crystal, symmetry, system, method, remark, E_surf [J m-2]
GeHgRb₂Te₆Zn₂(112) surface, "C2/c, monoclinic", -, r2SCAN+rVV10, -, 0.32
strontium platinum arsenide (Sr₂PtAs₂), "Cmc2₁, orthorhombic", (021) surface plane, r2SCAN+rVV10, may be polar, 1.07